Computed values

At the HSE06 level, a Co atom occupying a Hf lattice site ($\mathrm{Co_{Hf}}$) in hafnium zirconate [Pc, no. 7] (polar orthorhombic phase, Hf and Zr in alternate (001) planes, charge -2, spin 3/2, about C1 symmetry, nucleus: Co with 6 O at 2.08 to 2.28 Å, part of the defect and with the most spin) (remark: transition-metal guests' couplings missed their lab check; the orbital term is left out, and may be large) shows an isotropic ⁵⁹Co hyperfine coupling a of -168 MHz and an axial ⁵⁹Co hyperfine coupling b (A∥ = a + 2b) of -9.19 MHz.
At the r2SCAN level, Ge on Ga's site with added H near the interface of Si3N4 on the polar faces of GaN (in the GaN, 3.2 Å away from interface 1 with Si$_{3}$N$_{4}$, gallium face (0001)) (remark: one site in one model; the passivant doesn't stay bonded at the defect; not checked against measurements) shows a passivation reaction energy (negative if exothermic) exchanging atoms with H2 molecules (Fermi level at mid-gap of GaN) of 0.88 eV.
According to HSE06, C_O-H complex near the a-SiO$_{2}$/a-InGaZnO$_{4}$ interface (1.2 Å deep in a-SiO$_{2}$, measured from interface 1) (remark: one site in one model; its depth differs with its charge) has a net spin moment (charge state +2) of 1 μB and a largest Hirshfeld spin of one atom, on C (charge state +2) of 0.60 μB.
According to PBEsol on rescaled r2SCAN geometries, a free-standing 3.92 nm thick (0001) film of trigonal tantalum heminitride [P-3m1, no. 164] ([11-20] transport at 300 K, 24 atomic layers, two Ta-terminated surfaces with an as-cut outer Ta–N interlayer distance of 1.26 Å) (remark: not checked against measurements) has a ballistic conductance per width (Fermi level shifted by -0.2 eV) of 32.2 G₀/nm, a ballistic conductance per width (Fermi level shifted by -0.1 eV) of 27.4 G₀/nm, a ballistic conductance per width (Fermi level shifted by +0.1 eV) of 29.5 G₀/nm and a ballistic conductance per width (Fermi level shifted by +0.2 eV) of 30.3 G₀/nm.